With r²SCAN with semicore states, we obtain for an O atom (bonded to 2 In and 1 Ga at 1.87 to 2.07 Å) in amorphous In-Ga-Zn oxide (In:Ga:Zn = 1:3:2) (defect-free, quenched sample 7) (remark: such values missed their lab check; a learned potential made the glass) an oxygen-17 quadrupolar coupling C_Q of 5.27 MHz. Calculations on an O atom (bonded to 2 Ga and 1 Zn; 3.97 Å from the defect) at an O vacancy holding one H (charge -1; as H on metal; the missing O was bonded to 1 In and 3 Ga; nearest metals Ga at 2.0 Å, Ga at 2.2 Å, Ga at 2.5 Å, In at 2.5 Å and In at 2.9 Å) in InGaZnO4 in the amorphous phase with LAK on r²SCAN geometries (remark: such values missed their lab check; a learned potential made the glass; metals trap two of the electrons, and in HSE06 such forms are almost never as stable as charge +1) yield an oxygen-17 quadrupolar coupling C_Q of 4.42 MHz. Calculations on an O atom (bonded to 4 Zn at 1.99 to 2.09 Å) in amorphous phase of In-Ga-Zn-O with 1:1:4 cation stoichiometry (defect-free quenched configuration #1) with LAK on r²SCAN geometries (remark: such values missed their lab check; a learned potential made the glass; the sign means little, as η is near 1) yield an oxygen-17 quadrupolar coupling C_Q of 1.94 MHz. Calculations on an O atom (bonded to 4 In; 3.90 Å from the defect) at interstitial H (charge -1; as a hydroxyl; nearest metals In at 2.5 Å, Zn at 2.6 Å, In at 2.7 Å, In at 2.7 Å and In at 3.0 Å) in amorphous phase of In-Ga-Zn-O with 4:1:1 cation stoichiometry with HSE06 on r²SCAN geometries (remark: such values missed their lab check; a learned potential made the glass; it may ionize in a larger cell; metals trap two of the electrons, and in HSE06 such forms are almost never as stable as charge +1) yield an oxygen-17 quadrupolar coupling C_Q of -2.13 MHz. With r2SCAN, we obtain for an O atom (bonded to 4 In; 3.43 Å from the defect) at an O vacancy (charge +2; the missing O was bonded to 4 In; nearest metals In at 2.0 Å, In at 2.4 Å, In at 2.5 Å, In at 2.7 Å and In at 3.2 Å) in amorphous In2O3 (remark: such values missed their lab check; a learned potential made the glass; includes a lasting rearrangement of the glass) an oxygen-17 quadrupolar coupling C_Q of -2.32 MHz and a quadrupole asymmetry parameter η of 0.68. Calculations on an O atom (bonded to 3 In and 1 Zn; 2.61 Å from the defect) at an O vacancy holding one H (charge -1; as H on metal; the missing O was bonded to 2 In and 2 Zn; nearest metals In at 1.6 Å, In at 1.9 Å, In at 2.5 Å, Zn at 2.5 Å and Zn at 2.8 Å) in amorphous phase of In-Ga-Zn-O with 5:1:6 cation stoichiometry with LAK on r²SCAN geometries (remark: such values missed their lab check; a learned potential made the glass; it may ionize in a larger cell; metals trap two of the electrons, and in HSE06 such forms are almost never as stable as charge +1; includes a lasting rearrangement of the glass) yield an oxygen-17 quadrupolar coupling C_Q of 2.63 MHz. With HSE06 on r²SCAN geometries, we obtain for an O atom (bonded to 1 In and 3 Zn; 2.80 Å from the defect) at interstitial H (charge -1; as H on metal; nearest metals In at 2.0 Å, In at 2.1 Å, Zn at 2.4 Å, Zn at 2.6 Å and Zn at 2.7 Å) in amorphous In-Zn oxide (In:Zn = 1:3) (remark: such values missed their lab check; a learned potential made the glass; usually not the lowest form at this charge) an oxygen-17 quadrupolar coupling C_Q of -0.85 MHz. With r2SCAN, we obtain for an O atom (bonded to 1 Ga and 3 Zn; 2.62 Å from the defect) at interstitial H (charge +1; as a hydroxyl; nearest metals Ga at 2.2 Å, Zn at 2.4 Å, Zn at 2.5 Å, Zn at 2.6 Å and Ga at 2.7 Å) in amorphous Ga-Zn-O with Ga:Zn = 1:1 (remark: such values missed their lab check; a learned potential made the glass; the sign means little, as η is near 1) an oxygen-17 quadrupolar coupling C_Q of -3.77 MHz and a quadrupole asymmetry parameter η of 0.92.